DFT results

| compound | symmetry | functional | unit-cell parameter a [Å] | lattice constant b [Å] | lattice parameter c [Å] | density [g/cm^3] | average nearest-neighbor distance ⟨dNN⟩ [Å] | mean nearest-neighbour (NN) distance of lutetium for a coordination number of 7 [Å] |
|---|---|---|---|---|---|---|---|---|
| LuPd intermetallic | P21/m, #11 | r2SCAN | 3.609 | 4.490 | 5.442 | 11.23 | 2.829 | 2.914 |